Calculated properties

With ωB97M-V//ωB97X-D3(BJ), we obtain for the gas-phase dissociative ionization e⁻ + ZnMe(Me-amd) → Zn(Me-amd)⁺ + CH3 + 2 e⁻ (Me-amd: N,N'-dimethylacetamidinato) (remark: not checked against measurements) a thermochemical threshold energy at 0 K of 9.72 eV.
With PBE0-D3(BJ)//ωB97X-D3(BJ), we obtain for the gas-phase dissociative ionization e⁻ + Mo(CO)5(PMe3) → Mo(CO)4(PMe3)⁺ + CO + 2 e⁻ (remark: not checked against measurements) a thermochemical threshold energy at 0 K of 9.07 eV.
With ωB97M-V//ωB97X-D3(BJ), we obtain for ion-pair production in the gas phase (e + SiHFI2 → SiHI2⁺ + F⁻ + e) (remark: not checked against measurements) a thermochemical threshold energy at 0 K of 10.34 eV.
With CCSD(T)//ωB97X-D3(BJ), we obtain for the gas-phase ion-pair formation e⁻ + MoF6 → MoF5⁺ + F⁻ + e⁻ (remark: not checked against measurements; some of this molecule's thresholds have a large triples correction) a thermochemical threshold energy at 0 K of 10.46 eV.
Calculations on the gas-phase ion-pair formation e⁻ + ZnEt(NEtMe) → ZnEt⁻ + NEtMe⁺ (rearranged) + e⁻ with r²SCAN-D4//ωB97X-D3(BJ) (remark: not checked against measurements) yield a thermochemical threshold energy at 0 K of 7.43 eV.
With ωB97M-V//ωB97X-D3(BJ), we obtain for the dissociation of gas-phase SiCl2(OH2) on electron capture into neutral Cl and a loose fragment complex of overall formula SiCl(OH2)⁻ (remark: not checked against measurements) a thermochemical threshold energy at 0 K of 3.51 eV.
With B2GP-PLYP-D3(BJ)//ωB97X-D3(BJ), we obtain for the gas-phase dissociative ionization e⁻ + AlCl(NMe3) → Al(NMe3)⁺ + Cl + 2 e⁻ (remark: not checked against measurements) a thermochemical threshold energy at 0 K of 9.68 eV.
With PBE0-D3(BJ)//ωB97X-D3(BJ), we obtain for the gas-phase ion-pair formation e⁻ + CuCp(PH3) → Cu(PH3)⁺ + Cp⁻ + e⁻ (remark: not checked against measurements) a thermochemical threshold energy at 0 K of 7.63 eV.
With ωB97M-V//ωB97X-D3(BJ), we obtain for the gas-phase dissociative ionization e⁻ + IrCp(CO)(N2) → IrCp(CO)⁺ + N2 + 2 e⁻ (remark: not checked against measurements) a thermochemical threshold energy at 0 K of 8.15 eV.
With PBE0-D3(BJ)//ωB97X-D3(BJ), we obtain for the gas-phase dissociative ionization e⁻ + Ga(tBu)3 → Ga(tBu)2⁺ + tBu + 2 e⁻ (remark: not checked against measurements) a thermochemical threshold energy at 0 K of 7.87 eV.
Calculations on the gas-phase dissociative electron attachment e⁻ + SiCl(NMe2)3 → SiCl(NMe2)2⁻ + NMe2 with B2GP-PLYP-D3(BJ)//ωB97X-D3(BJ) (remark: not checked against measurements) yield a thermochemical threshold energy at 0 K of 2.65 eV.
Calculations on the dissociative attachment process e + C4H2 → H + CHCCC⁻ in the gas phase (parent molecule: butadiyne) with B2GP-PLYP-D3(BJ)//ωB97X-D3(BJ) (remark: not checked against measurements) yield a thermochemical threshold energy at 0 K of 2.09 eV.
With B2GP-PLYP-D3(BJ)//ωB97X-D3(BJ), we obtain for the gas-phase dissociative ionization e⁻ + HNiPr2 → (CH3)2CHNHC(CH3)2⁺ + H + 2 e⁻ (parent molecule: diisopropylamine) (remark: this method's mean absolute error is over its lab check's limit) a thermochemical threshold energy at 0 K of 8.48 eV.
With PBE0-D3(BJ)//ωB97X-D3(BJ), we obtain for ion-pair production in the gas phase (e + WOF4(AsH3) → WOF3(AsH3)⁺ + F⁻ + e) (remark: not checked against measurements) a thermochemical threshold energy at 0 K of 9.27 eV.
With ωB97M-V//ωB97X-D3(BJ), we obtain for ion-pair production in the gas phase (e + HONO → N(OH)⁺ + O⁻ + e) (parent molecule: nitrous acid) (remark: not checked against measurements) a thermochemical threshold energy at 0 K of 13.76 eV.
With ωB97M-V//ωB97X-D3(BJ), we obtain for electron-attachment-induced dissociation of gaseous OsCl into Os⁻ and a neutral chlorine atom (remark: not checked against measurements; includes a large, rough spin-orbit shift) a thermochemical threshold energy at 0 K of 2.78 eV.
Calculations on the MoFCl3 + F⁺ + 2e⁻ channel in the electron ionization of gas-phase MoF2Cl3 with PBE0-D3(BJ)//ωB97X-D3(BJ) (remark: not checked against measurements) yield a thermochemical threshold energy at 0 K of 20.86 eV.
Calculations on the gas-phase dissociative electron attachment e⁻ + SnMe4 → SnMe3 + CH3⁻ with B2GP-PLYP-D3(BJ)//ωB97X-D3(BJ) (remark: not checked against measurements) yield a thermochemical threshold energy at 0 K of 2.98 eV.
Calculations on the gas-phase dissociative electron attachment e⁻ + SnH2(OMe)2 → SnH(OMe)2 + H⁻ with B2GP-PLYP-D3(BJ)//ωB97X-D3(BJ) (remark: not checked against measurements) yield a thermochemical threshold energy at 0 K of 2.48 eV.
Calculations on the gas-phase ion-pair formation e⁻ + tBuF → CH3CF(CH2)CH3⁺ (rearranged) + H⁻ + e⁻ (parent molecule: tert-butyl fluoride) with r²SCAN-D4//ωB97X-D3(BJ) (remark: not checked against measurements) yield a thermochemical threshold energy at 0 K of 10.43 eV.
With CCSD(T)//ωB97X-D3(BJ), we obtain for the HfF2 + F⁺ + 2e⁻ channel in the electron ionization of gas-phase HfF3 (remark: not checked against measurements; the spin-orbit correction may lower a closed shell slightly too much) a thermochemical threshold energy at 0 K of 23.87 eV.
With B2GP-PLYP-D3(BJ)//ωB97X-D3(BJ), we obtain for the gas-phase dissociative electron attachment e⁻ + TiCpMe3 → TiCpMe2⁻ + CH3 (remark: not checked against measurements) a thermochemical threshold energy at 0 K of 1.97 eV.
Calculations on ion-pair production in the gas phase (e + NFBr → NF⁺ + Br⁻ + e) with B2GP-PLYP-D3(BJ)//ωB97X-D3(BJ) (remark: not checked against measurements) yield a thermochemical threshold energy at 0 K of 10.40 eV.
Calculations on the gas-phase dissociative ionization e⁻ + NiCl2 → NiCl⁺ + Cl + 2 e⁻ with CCSD(T)//ωB97X-D3(BJ) (remark: not checked against measurements) yield a thermochemical threshold energy at 0 K of 13.10 eV.
Calculations on the gas-phase dissociative ionization e⁻ + SiH(NMe2)3 → Si(NMe2)3⁺ + H + 2 e⁻ with ωB97M-V//ωB97X-D3(BJ) (remark: not checked against measurements) yield a thermochemical threshold energy at 0 K of 8.83 eV.
Calculations on the dissociative attachment process e + AlH2F → F + AlH2⁻ in the gas phase with ωB97M-V//ωB97X-D3(BJ) (remark: not checked against measurements) yield a thermochemical threshold energy at 0 K of 5.72 eV.
Calculations on the reaction Co(C2H4)(g) + e⁻ → Co⁻(g) + C2H4(g) with PBE0-D3(BJ)//ωB97X-D3(BJ) (remark: not checked against measurements; a ground state's spin is unsure) yield a thermochemical threshold energy at 0 K of -0.09 eV.
With r²SCAN-D4//ωB97X-D3(BJ), we obtain for the gas-phase dissociative electron attachment e⁻ + isoprene → CH3C(CH2)CCH2⁻ + H (parent molecule: 2-methyl-1,3-butadiene) (remark: not checked against measurements) a thermochemical threshold energy at 0 K of 3.42 eV.
Calculations on dissociative ionization of gaseous W(CO)(PH3) to W(PH3)⁺ + CO + 2e⁻ by electron impact with B2GP-PLYP-D3(BJ)//ωB97X-D3(BJ) (remark: not checked against measurements) yield a thermochemical threshold energy at 0 K of 8.11 eV.
Calculations on dissociative ionization of gas-phase InH(OH) by electron impact to give In(OH)⁺ + H + 2e⁻ with PBE0-D3(BJ)//ωB97X-D3(BJ) (remark: not checked against measurements) yield a thermochemical threshold energy at 0 K of 9.85 eV.
Calculations on the CF3S + H⁺ + 2e⁻ channel in the electron ionization of gas-phase CF3SH (parent molecule: trifluoromethanethiol) with B2GP-PLYP-D3(BJ)//ωB97X-D3(BJ) (remark: not checked against measurements) yield a thermochemical threshold energy at 0 K of 17.32 eV.
Calculations on the gas-phase ion-pair formation e⁻ + Si(nPr)F3 → Si(nPr)F2⁺ + F⁻ + e⁻ with ωB97M-V//ωB97X-D3(BJ) (remark: not checked against measurements) yield a thermochemical threshold energy at 0 K of 10.75 eV.